First-principles data

Calculations on a Zn atom (bonded to 4 O at 1.93 to 1.97 Å) in amorphous In-Ga-Zn-O (In:Ga:Zn = 1:1:4) (quenched structure 6, no defects) with LAK on r²SCAN geometries (remark: such values missed their lab check; a learned potential made the glass) yield a ⁶⁷Zn NMR quadrupolar coupling parameter C_Q of 6.8 MHz.
With r²SCAN, we obtain for a Zn atom (bonded to 4 O; 3.72 Å from the defect) at interstitial H (charge -1; as H on metal; nearest metals Zn at 1.7 Å, Zn at 1.7 Å, Zn at 2.6 Å, Ga at 2.7 Å and Zn at 2.7 Å) in amorphous Ga-Zn oxide (Ga:Zn = 1:2) (remark: such values missed their lab check; a learned potential made the glass; usually not the lowest form at this charge) a ⁶⁷Zn NMR quadrupolar coupling parameter C_Q of 18.1 MHz and an electric field gradient asymmetry parameter of 0.40.
With LAK on r²SCAN geometries, we obtain for a Zn atom (bonded to 4 O; 2.41 Å from the defect) at an O vacancy with one H 3.7 Å away (charge -1; as H on metal; the missing O was bonded to 4 Zn; the metals nearest to the vacant site are Zn at 1.3 Å, Zn at 1.7 Å, Zn at 1.7 Å, Zn at 2.8 Å and In at 3.3 Å) in a-InZnO (In:Zn = 1:3) (remark: such values missed their lab check; a learned potential made the glass; it may ionize in a larger cell; metals trap two of the electrons, and in HSE06 such forms are almost never as stable as charge +1; includes a lasting rearrangement of the glass) a ⁶⁷Zn NMR quadrupolar coupling parameter C_Q of 31.7 MHz.
With LAK on r²SCAN geometries, we obtain for a Zn atom (bonded to 4 O at 1.96 to 2.05 Å) in amorphous In-Ga-Zn-O (In:Ga:Zn = 5:1:3) (quenched structure 6, no defects) (remark: such values missed their lab check; a learned potential made the glass) a ⁶⁷Zn NMR quadrupolar coupling parameter C_Q of -20.8 MHz.